{"compound": "Ca8Ge7AsO24", "space_group": "P-1", "method": "r2SCANh", "crystallographic density D_x [g/cm3]": 5.14, "decomposition energy ΔE_d (compound minus competing phases) [meV atom⁻¹]": 117}
{"compound": "orthorhombic AlCu2Tm6", "space_group": "Immm, orthorhombic", "method": "r2SCAN+rVV10", "crystallographic density D_x [g/cm3]": 9.03, "decomposition energy ΔE_d (compound minus competing phases) [meV atom⁻¹]": 13, "electronic DOS g(E_F) [per eV per atom]": 0.72}
{"compound": "tetragonal Co4MgScB4", "space_group": "P4/mmm, tetragonal", "method": "r2SCAN", "crystallographic density D_x [g/cm3]": 5.86, "decomposition energy ΔE_d (compound minus competing phases) [meV atom⁻¹]": 21, "cohesive energy per atom [eV atom⁻¹]": 5.32, "electronic DOS g(E_F) [per eV per atom]": 0.45}
{"compound": "famatinite In0.25Ga0.75As", "method": "r2SCAN", "crystallographic density D_x [g/cm3]": 5.38, "decomposition energy ΔE_d (compound minus competing phases) [meV atom⁻¹]": 12, "cohesive energy per atom [eV atom⁻¹]": 3.23}
{"compound": "Rb2SiS3", "space_group": "C2/m", "method": "r2SCAN", "crystallographic density D_x [g/cm3]": 2.72, "decomposition energy ΔE_d (compound minus competing phases) [meV atom⁻¹]": -40, "cohesive energy per atom [eV atom⁻¹]": 3.82}
{"compound": "tetragonal Ga2Th", "space_group": "I4_1/amd, tetragonal", "method": "r2SCAN", "crystallographic density D_x [g/cm3]": 9.27, "decomposition energy ΔE_d (compound minus competing phases) [meV atom⁻¹]": -102, "cohesive energy per atom [eV atom⁻¹]": 4.61, "electronic DOS g(E_F) [per eV per atom]": 0.13}
{"compound": "triclinic AgAsO3", "space_group": "P-1, triclinic", "method": "r2SCAN", "crystallographic density D_x [g/cm3]": 5.25, "decomposition energy ΔE_d (compound minus competing phases) [meV atom⁻¹]": 52, "cohesive energy per atom [eV atom⁻¹]": 3.76}
{"compound": "monoclinic Zn2Sr2As3", "space_group": "C2/m, monoclinic", "method": "r2SCAN+rVV10", "crystallographic density D_x [g/cm3]": 5.33, "decomposition energy ΔE_d (compound minus competing phases) [meV atom⁻¹]": -2, "cohesive energy per atom [eV atom⁻¹]": 3.31}